Simulation summary

Crystal & Symmetry & System & Method & Remark & Total spin magnetic moment of the cell [μ_B] & Maximum spin magnetic moment on a single atom [μ_B] \\
\hline
tetragonal perovskite PbTiO3 & - & arsenic substitutional on oxygen (AsO) (1-fold site), 1/18 substitution & r²SCAN+rVV10 & - & 1 & 0.311 \\
monoclinic Mo1 S5 Te3 W3 & Pm & neutral sulfur-site vacancy (VS) (site 5 of 5), simulation box of 24 atoms & r²SCAN+rVV10 & doubtful & 0.125 & 0.135 \\
rhombohedral Ba3 Ni1 O4 & R-3c & aluminum substitutional on nickel (AlNi), 1/4 substitution & AK13 & - & 4.995 & 1.314 \\
KScSeTe & R3m & neutral Se vacancy, 28-atom cell & PBEsol & doubtful: the moment doesn't fit the electron count, so bands are partly filled on this k-mesh & 1.13 & 0.097 \\
orthorhombic ordered TiCl1.5I1.5 & Amm2 & ruthenium substitutional on titanium (RuTi), 1/8 substitution & LDA & doubtful & 0.474 & 0.103 \\
monoclinic Ag1 Cu4 F8 & C2/m & neutral antisite silver on the copper sublattice (AgCu) (site 1 of 2), simulation box of 26 atoms & HSE06 & - & 6 & 0.808 \\
CuAu-ordered CuInS2 & P-4m2 & chromium substitutional on indium (CrIn), 1/8 substitution & r²SCAN+rVV10 & - & 3 & 3.059 \\
BaTl2Cr2O8 & R-3m & neutral O interstitial, 26-atom cell & OFR2 & - & 2 & 1.256 \\
K5AgO2Cl2 & Cmmm & neutral K vacancy (13-fold site), 30-atom cell & LDA & - & 1 & 0.179 \\
triclinic Ba1 Bi1 Cu1 Te3 & P-1 & neutral bismuth-site vacancy (VBi), simulation box of 36 atoms & r²SCAN+D3(BJ)-ATM & doubtful & 0.371 & 0.035 \\
RbCl2F & P4/mmm & neutral F vacancy, 32-atom cell & LDA & - & 1 & 0.513 \\
rhombohedral CdSnO3 & - & ruthenium substitutional on tin (RuSn), 1/8 substitution & r2SCAN & - & 2.074 & 1.588 \\
monoclinic Al2 Ga2 P3 Sb1 & C2 & neutral antisite phosphorus on the aluminum sublattice (PAl), simulation box of 32 atoms & r2SCAN & - & 0.004 & 0.000 \\
Tl3FeCl5 & Fmmm & Mn substituting for Tl (9-fold site), 1 in 12 & HLE17 & doubtful & 10 & 4.535 \\
monoclinic As3 In5 S3 & Pm & neutral indium-site vacancy (VIn) (next to 3 As and 1 S), simulation box of 33 atoms & PBEsol & doubtful: the moment doesn't fit the electron count, so bands are partly filled on this k-mesh & 0.527 & 0.080 \\
Mn2CoAl & F-43m & Ga substituting for Co, 1 in 8 & r²SCAN+rVV10 & doubtful: the run may have ended in a false, metastable or unconverged electronic or spin state & 68 & 3.840 \\